Task: estimate the r²SCAN + T-matrix and Boltzmann transport result for the W(Si) defect in 4H-silicon carbide [P63mc, No. 186] (4H structure, k site of the Si sublattice, defect charge +2, 1e20 defects per cm³, phonon-carrier scattering excluded, isotropic average) (remark: this method missed its lab check on dopants that give free carriers; the defect's scattering is probably a little low).
Answer: lattice thermal conductivity at 300 K (free paths limited by boundaries to 20 nm) 24.1 W/(m K), lattice thermal conductivity at 300 K (free paths limited by boundaries to 100 nm) 47.3 W/(m K) and lattice thermal conductivity at 300 K (free paths limited by boundaries to 1000 nm) 69.8 W/(m K)